DFT results

r²SCAN run on Na6SnSb (P-3m1) finished: density = 2.61 g/cm³, energy above competing phases = 34 meV/atom, cohesive energy = 1.90 eV/atom, states at Fermi level = 0.45 per eV per atom
r²SCAN run on CuHgSe2 (P-4m2) finished: density = 7.20 g/cm³, energy above competing phases = 41 meV/atom, cohesive energy = 2.54 eV/atom, states at Fermi level = 0.79 per eV per atom
r²SCAN run on triclinic Mo1 O7 Se2 (P1) finished: density = 4.10 g/cm³, energy above competing phases = 45 meV/atom, cohesive energy = 4.26 eV/atom
r²SCAN+rVV10 run on LiY3SiSe7 (P63) finished: density = 5.20 g/cm³, energy above competing phases = -5 meV/atom, cohesive energy = 4.90 eV/atom
r²SCAN+rVV10 run on rhombohedral As3 Hf2 K1 O12 (R-3c) finished: density = 4.68 g/cm³, energy above competing phases = -33 meV/atom, cohesive energy = 5.54 eV/atom
r²SCAN+rVV10 run on Sb2S3 (Pnma) finished: density = 4.56 g/cm³, energy above competing phases = 9 meV/atom, cohesive energy = 3.27 eV/atom; vs expt.: Sb2S3 (stibnite, Pnma): density = 4.63 g/cm³ (specific gravity of mineral)
PBEsol run on trigonal C1 Cd1 Mg6 Ta2 (P-3m1) finished: density = 5.50 g/cm³, states at Fermi level = 0.43 per eV per atom
r²SCAN+rVV10 run on orthorhombic B1 C1 Th1 (Cmcm) finished: density = 9.68 g/cm³, energy above competing phases = 46 meV/atom, cohesive energy = 7.33 eV/atom, states at Fermi level = 0.56 per eV per atom; vs expt.: B1 C1 Th1 (P4122): density = 9.47 g/cm³ (from unit cell)
r²SCAN+rVV10 run on monoclinic As1 Na2 Sb1 Se4 (C2) finished: density = 4.51 g/cm³, energy above competing phases = 8 meV/atom, cohesive energy = 3.05 eV/atom
r²SCAN+rVV10 run on B2 NaCl (Pm-3m) finished: density = 2.39 g/cm³, cohesive energy = 3.22 eV/atom; vs expt.: NaCl (Fm-3m): cohesive energy = 153 kcal/mol; NaCl (halite, Fm-3m): density = 2.17 g/cm³ (298 K)
PBE run on orthorhombic N3 Nb1 Sr2 (Cmc21) finished: density = 4.51 g/cm³, energy above competing phases = -186 meV/atom, cohesive energy = 5.42 eV/atom
r²SCAN+rVV10 run on Cs4BeP2 (R-3m) finished: density = 3.61 g/cm³, energy above competing phases = -65 meV/atom, cohesive energy = 2.54 eV/atom
r²SCAN run on rhombohedral Bi2 Ge1 Mg1 O6 (R3) finished: density = 8.40 g/cm³, energy above competing phases = 49 meV/atom, cohesive energy = 4.51 eV/atom
r²SCAN run on tetragonal In1 Sb1 Tl2 (P4/nmm) finished: density = 8.94 g/cm³, energy above competing phases = 120 meV/atom, states at Fermi level = 0.27 per eV per atom
r²SCAN run on orthorhombic Li1 N3 Ti2 (Immm) finished: density = 4.31 g/cm³, cohesive energy = 5.83 eV/atom
LDA run on orthorhombic N3 V1 Zn2 (Cmc21) finished: density = 5.64 g/cm³